HfTa3SiGe in C2; HSE; calculated band gap: 0.00 eV
ScRu2P2 in I4/mmm, (100) surface, 6.0 Å film; HISS; calculated band gap: 0.00 eV
Ag1 Ca2 in No. 140, (1 0 0) face, 14.8 Å film; HSE; calculated band gap: 0.00 eV
CoPd4Al5 in P4/mmm; HISS; calculated band gap: 0.00 eV
Fe1 Ga1 V1, (110)-oriented film, about 10 Å thick, with In for the outermost Ga; vdW-DF2; calculated band gap: 0.00 eV
CsAuF6 in R-3, (11-20) surface, 11.9 Å film; r2SCAN+SOC; calculated band gap: 2.71 eV
La3GeS2 in Immm, (001) surface, 12.5 Å film; r²SCAN; calculated band gap: 0.00 eV
Au1 Ba2 Cu1 in No. 38, (0 1 0) face, 6.8 Å film; HSE03; calculated band gap: 0.00 eV
Zr2MoGe2 in P4/mbm, (101) surface, 9.9 Å film; GGA-PBEsol; calculated band gap: 0.00 eV
WIr in P4/mmm, (110) surface, 5.8 Å film; HSE; calculated band gap: 0.00 eV
Ir1 Ta1 Zn2 in No. 216, (1 1 0) face, 8.7 Å film; r2SCAN+SOC; calculated band gap: 0.00 eV
double perovskite Ba2CaReO6 in No. 87, (1 0 0) face, 11.8 Å film; HSE; calculated band gap: 0.00 eV